Crystal, Case, Method, Remark, Lattice thermal conductivity at 300 K (free paths limited by boundaries to 20 nm) [W/(m K)], Lattice thermal conductivity at 300 K (free paths limited by boundaries to 100 nm) [W/(m K)], Lattice thermal conductivity at 300 K (free paths limited by boundaries to 1000 nm) [W/(m K)]
4H-SiC, "Ni_{Si} defect, 4H polytype, hexagonal (h) Si site, charge -1, 3 unpaired electrons, no free-carrier scattering, 1e20 defects/cm³, averaged over directions", r2SCAN + T-matrix and Boltzmann transport, this method missed its lab check on dopants that give free carriers; the defect's scattering is probably a little low; leaves out scattering by the defect's spin or reorientation, 25.0, 53.7, 102